Calculated properties

| compound | space group | system | method | remark | result |
|---|---|---|---|---|---|
| 4H-SiC | P63mc | As on Si's site next to F on C's site, 4H polytype, charge +2, on the C site with 4 Si at 1.89 Å and the Si site with 4 C at 1.89 to 1.90 Å, atom: As with 3 C at 1.95 to 1.98 Å, part of the defect | HSE06 ΔSCF on r2SCAN geometries | such values missed their lab check | As 3d binding energy minus that of arsenic substituting for silicon in charge state +1 -1.16 eV |
| Ga-Zn-O in the amorphous phase (Ga:Zn at. ratio 1:2) | - | O atom (bonded to 1 Ga and 3 Zn; 3.14 Å from the defect) at an O vacancy holding two H (charge +2; as one H on metal and a hydroxyl; the missing O was bonded to 1 Ga and 3 Zn; nearest metals Zn at 1.7 Å, Zn at 2.0 Å, Zn at 2.9 Å, Ga at 3.0 Å and Zn at 3.1 Å) | r2SCAN meta-GGA | such values missed their lab check; a learned potential made the glass; includes a lasting rearrangement of the glass | ¹⁷O quadrupole coupling constant (C_Q) -3.06 MHz; quadrupole asymmetry parameter η 0.36 |
| a-La2Si2O7 | - | reaction Si-O + HF → Si-F + H-O of one molecule with one Si-O bond, attack on Si with 4 O ligands, at one bond of length 1.61 Å selected for a low TS, leaving O attached to 1 Si and 2 La at 121° and 125° relative to the bond | r2SCAN+rVV10 | not checked against measurements; a learned potential made the glass; other bonds change too; the search is unsure in glasses with a metal | initial-state energy (molecule next to the bond) referenced to the free gas and the bare glass -0.64 eV |
| hafnium carbide (HfC) | Fm-3m, no. 225 | interstitial platinum diffusion | optB86b-vdW on r2SCAN geometries | not checked against measurements | 3D migration barrier 2.62 eV; highest saddle-point energy along the Pt diffusion path relative to bulk Pt 9.60 eV; energy of the true interstitial relative to the lowest-energy configuration, in which it occupies a host site 2.21 eV; E_m for the direct interstitial mechanism, solute never residing on a host site 0.42 eV |
| monoclinic HfO2 | P21/c | Sr on Hf's site next to Ta on Hf's site, in its lowest form at each charge | HSE06 hybrid DFT | not checked against measurements | transition level ε(2−/−) measured from the VBM 5.01 eV; rate of change with pressure of E_T − E_V for the (-1/-2) level 13 meV/GPa; linear pressure coefficient of E_CBM − ε(-1/-2) -13 meV/GPa |
| tetragonal strontium titanate | I4/mcm, no. 140 | manganese-for-titanium substitution (MnTi), total spin moment of 3 μB in the 0 charge state and 4 μB in the -1 charge state | HSE06 hybrid DFT | the carrier changes its orbital on the way; depends on the cell's size; may include a distortion of the host itself; from an extrapolated curve; such barriers missed their lab check, and real ones can be far lower | electron capture barrier E_b (classical, CCD, initial charge state q = 0) 0.01 eV |
| aluminum nitride (AlN) | - | calcium–calcium defect pair (CaAl–CaAl), charge +1, spin 3/2, about C1 symmetry, nucleus: Al with 4 N at 1.85 to 1.90 Å, 3.54 Å from the atom with the most spin | DD-PBE0 on HSE06 geometries | the ground state is unsure; the isotropic part lacks core polarization | ²⁷Al Fermi contact coupling A_iso -9.84 MHz; ²⁷Al dipolar hyperfine coupling b (A_∥ = a_iso + 2b) 0.27 MHz |
| beta-Si3N4 | P63/m | C on Si's site next to a vacancy of N, on the N site with 3 Si neighbours at a mean 1.73 Å, net spin 1 μB at charge +2 and 0 μB at charge +1 | DD-r2SCAN | one charge is never the lowest (negative U); such barriers missed their lab check, and real ones can be far lower | E_b,p (classical, CC diagram, q = +1 before capture) 0.05 eV; Marcus barrier for valence-band hole capture by the +1 charge state 0.06 eV |
| bare α-quartz SiO2(0001) closed by siloxane bridges | - | etch step (*O)2SiF2 + HF(g) → (*O)SiF3 + *OH (HF breaking the Si-O back bond; once the site has reacted with 2 HF), cell area 1.44 nm² | r2SCAN+rVV10 | one edge is a state of the slab's back | energy of the highest occupied state of the initial slab, referenced to vacuum -8.85 eV; pre-reaction lowest unoccupied energy level of the slab with respect to vacuum -2.51 eV |
| magnesium oxide (MgO) | - | titanium–boron defect pair (TiMg–BMg), charge 0, spin 3/2, about C1 symmetry, nucleus: Mg with 6 O at 2.02 to 2.12 Å and 1 B at 2.53 Å, 4.26 Å from the atom with the most spin | HSE06 hybrid DFT | a state with opposed spins is lower; the ground state is unsure | ²⁵Mg nuclear quadrupole coupling constant -3.69 MHz; η 0.25; atomic spin population (Voronoi partitioning) 0.006 electrons; net s-electron spin within the atom's projector augmented-wave sphere 0.002 electrons |
| cobalt monosilicide (CoSi) | P213, no. 198 | C atoms randomly occupying interstitial sites, 6.2 per 100 host sites, ferromagnetic initial configuration, static lattice, directionally averaged | LDA + Kubo-Greenwood on PBEsol geometries | not checked against measurements; unreliable and perhaps mostly an artifact, as the method gives even the perfect crystal a sizable resistivity; the host has few or slow carriers, so it may be off severalfold; the interstitials may not be on their most stable site; another site could change it twofold or more; a cell changed shape, which a film might not allow; not fully relaxed | spin-resolved residual resistivity for spin aligned with the starting magnetization 730 micro-ohm cm; spin-down residual resistivity (spin antiparallel to the initial moments) 730 micro-ohm cm |
| HfO2 (monoclinic, (001) orientation) on SiO2 (amorphous) | - | O atom (bonded to 1 H at 0.96 Å, 1 Si at 1.67 Å and 1 Hf at 2.43 Å; bonded to the added H; 1.0 Å into the amorphous SiO2 from the interface) at interstitial H (charge +1; 1.3 Å into the amorphous SiO2 from the interface) in a stack | HSE06 hybrid DFT | one small model of the interface | O IAO charge (ground state) -0.81 e |
| pristine tungsten (110) substrate | - | C atom (in C2H5N; bonded to 2 H and N, and to 2 W of the surface) of the adsorbed product of the step NMe2* → MeN=CH2* + H* (earlier: NMe2 is adsorbed alone), 0.88 nm⁻² coverage | r2SCAN ΔSCF on r2SCAN+rVV10 geometries | its lab check passed, but had no case like this; the product may have lower forms | C 1s core-level binding energy relative to E_F (calibrated against one experimental peak) 285.10 eV |
| manganese-doped 4H-SiC (P6_3mc) containing 3.0×10²¹ cm⁻³ of substitutional Mn_Si (6.25% of that sublattice) | - | neutral dopant in a periodic supercell, quasi-cubic site with 4 C neighbors, undoped r2SCAN lattice parameters, 3m site symmetry, without SOC | TASK on r2SCAN geometries | not checked against measurements; another form is close in energy, and other methods may prefer it | calculated average energy of the second-lowest in-gap majority-spin Mn d state, referenced to the valence band maximum 1.93 eV; calculated bottom of the second-lowest majority-spin Mn d level in the gap (above the valence band edge) 1.67 eV; calculated top of the second-lowest majority-spin Mn d level in the gap (above the valence band edge) 2.22 eV; occupation of the second-lowest majority-spin Mn d level in the band gap 0.0 %; share on Mn of the second-lowest majority-spin Mn d level in the gap 42 % |
| InGaZnO4:Re (R3m, 11.1% substitution on the In site, [Re] = 1.4×10²¹ cm⁻³) | - | ordered uncharged dopants in a crystal with separate gallium and zinc layers, r2SCAN-optimized lattice of the undoped material, spin-orbit effects ignored | r2SCAN meta-GGA | the same calculation in HSE06 missed its lab check | calculated bandgap shift upon doping, measured between the host-like band edges 0.028 eV |
| a 6-layer stack of WS2 in AbA CaC AbA BcB CaC AbA stacking | - | sites lettered from the bottom, anions in capitals | rev-vdW-DF2 | not checked against measurements | fixed lattice constant (a = a_monolayer) 3.170 Å; electrostatic potential jump from the vacuum below to the vacuum above -183.2 mV; 2D polarization P_z (+z upward, normal to the layers) -1.622 pC/m |
| amorphous 2:1:3 indium-gallium-zinc oxide | - | Zn atom (bonded to 4 O; 2.55 Å from the defect) at interstitial H (charge -1; as a hydroxyl; nearest metals Zn at 2.5 Å, In at 2.5 Å, Zn at 2.5 Å, Zn at 2.6 Å and In at 2.7 Å) | r2SCAN meta-GGA | not checked against measurements; a learned potential made the glass; it may ionize in a larger cell; metals trap two of the electrons, and in HSE06 such forms are almost never as stable as charge +1; without the cell's charged background, about 0.2 eV higher per unit of positive charge; with the core hole its sign may differ | Zn 1s binding energy shift in the initial-state approximation, relative to the Zn mean in the pristine film 0.02 eV; defect-induced initial-state shift in the Zn 1s binding energy of the same atom 0.20 eV |
| layered hexagonal GaN co-doped with 16.7 cat% Mg and 16.7 cat% Hf, held flat | - | in-plane lattice fixed to that of wurtzite (0001) at 0% biaxial strain, one Ga32Mg8Hf8N48 special quasirandom structure | DFT-LDA | not checked against measurements | lattice constant a 3.252 Å; c-axis lattice parameter 4.827 Å |
| bilayer of MoSiGeN4 (N-Ge-N-Mo-N-Si-N from the bottom) on WSi2N4 sliding from AbBcBbA BaAcAaB to AbBcBbA CbBaBbC stacking | - | stacking notation starts at the bottom, capitals mark anions, common in-plane lattice imposed on the layers | DFT-LDA | not checked against measurements | peak interlayer shear stress (out of AbBcBbA BaAcAaB stacking) 1134 MPa |
| all-amorphous HfO2-on-InGaZn4O7 stack | - | O atom (bonded to 3 Hf at 2.02 to 2.23 Å; 0.6 Å from the defect's centre; 3.7 Å into the amorphous HfO2 from the interface) at an O vacancy (charge +2; 3.7 Å into the amorphous HfO2 from the interface) in a stack | PBEsol ΔSCF on HSE06 geometries | atoms' shifts narrowly missed their lab check; one small model of the interface; includes a wider rearrangement of the stack; atoms move off their sites; the defect has rebonded away from its first site | O 1s chemical shift from the average binding energy in the bulk-like region of the amorphous HfO2 in the absence of the defect 0.57 eV; initial-state contribution to the O 1s core-level shift relative to the mean line position inside defect-free amorphous HfO2 0.56 eV; O 1s binding energy shift arising from final-state effects, relative to the average line inside the amorphous HfO2 in the absence of the defect 0.01 eV |
| pristine cobalt (0001) substrate | - | P atom (bonded to 3 Co of the surface) of reacted PCl3 (split into P (on Co) and 3 × Cl (on Co)), 1.19 nm⁻² coverage | r2SCAN ΔSCF on r2SCAN+rVV10 geometries | its lab check passed, but had no case like this; other products may be lower | P 2p3/2 core-level binding energy relative to E_F (calibrated against one experimental peak) 127.83 eV |
| molybdenum disilicide (MoSi2) | I4/mmm, no. 139 | cleavage along a (001) plane doped with Ge at Si sites, C11b-type structure, Ge coverage 2.44 nm⁻² (1 per 4 in-plane primitive cells), neutral supercell, cut across a 1.33 Å interplanar gap, both faces Si-terminated | PBEsol on rescaled r2SCAN geometries | not checked against measurements | change in relaxed ideal work of fracture per Ge atom (energy at the new surface minus that in the bulk, negative if embrittling) -0.83 eV; relative change in relaxed work of separation with respect to the pure crystal -6.2 %; energy per unit cross-sectional area to cleave into two relaxed surfaces 4.95 J m⁻² |
| ferroelectric orthorhombic zirconia | - | iron interstitial (Fe(i)) | r2SCAN meta-GGA | - | shortest Fe–O bond length, q = +5 1.80 Å; shortest Fe–O bond length, q = +4 1.82 Å; shortest Fe–O bond length, q = +3 1.84 Å; shortest Fe–O bond length, q = +1 1.91 Å; shortest Fe–O bond length, q = -1 1.94 Å; shortest Fe–O bond length, q = -2 1.89 Å |
| O_i near the a-HfO2/a-InGaZnO4 interface | - | depth 1.1 Å in a-InGaZnO4 from interface 1, q = +2: 1 Hf, 1 O and 1 Zn neighbours, q = -2: 2 In and 1 Zn neighbours | TASK | one site in one model; a metastable level in HSE06; the glass itself may hold the carrier; includes a wider rearrangement of the stack; the defect moves or rebonds away from this site; not converged with the cell's size; the same calculation in HSE06 missed its lab check | (+2/+1) charge transition level above the a-InGaZnO4 VBM 0.22 eV; (+2/0) charge transition level above the a-InGaZnO4 VBM 0.13 eV; (0/-1) charge transition level above the a-InGaZnO4 VBM 0.57 eV |